[PBE] CrVO4 (chromium vanadate) [I41md, tetragonal], +0.75% shear strain between [100] and [001]: largest spin moment on one atom = 2.484 μB, energy relative to the unstrained cell = -1.559 meV/atom, shear stress = -0.157 GPa [measured: unstrained CrVO4 (CrVO4 type, Cmcm): ordered moment = 2.1 μB (for Cr, neutron diffraction)]